formula, symmetry, theory, avg. NN distance at the Ir site (7 neighbors) [Å]
Sr2Ca3Ir2, C2/m, r²SCAN, 3.017